| compound | symmetry | method | K<sub>0</sub> [GPa] |
|---|---|---|---|
| CaLa<sub>2</sub>Cu | R-3m | DFT (PBEsol) | 24 |